Calculated properties

Calculations on vacancy-mediated migration of chromium in Nb₄N₃ (I4/mmm) (on Nb's site, paired with a vacancy of Nb) with optB86b-vdW on r2SCAN geometries (remark: the same calculation in r2SCAN missed its lab check) yield an Ea for diffusion at constant cv of 3.00 eV.
With rev-vdW-DF2, we obtain for SiH3Cl adsorbed on Si-terminated TaSi2(10-12) precovered with 9.2 Cl per nm² (1.53 nm² cell) (remark: this method missed its lab check on clean surfaces; the surface itself rearranges; the layer rearranges into a lower form than its reference; it may split as it lands; may include a further rebuilding of the surface; the layer is metastable; it binds differently on the clean surface) a coverage-induced change in adsorption energy from the clean surface (positive if weaker) of 0.70 eV.
Calculations on the reaction Ir(EtCp)* + O* → Ir(cyclo[C(CH2CH2)CHCHCHCH])* + OH* on Ir(100) with harmonic transition-state theory on RPBE//rev-vdW-DF2 (remark: an adsorbate's ring lies on the surface, and has nearly left its metal) yield a log10 of the reverse reaction rate per site in s⁻¹ at unit coverages and 300 °C of 3.5.
Calculations on Au self-diffusion along the Σ5 (210)[001] symmetric tilt boundary in fcc Au with RPBE (remark: the same calculation in r2SCAN missed its lab check; may depend on the cell's width) yield a minimum activation energy over directions, referenced to bulk diffusion of -0.34 eV.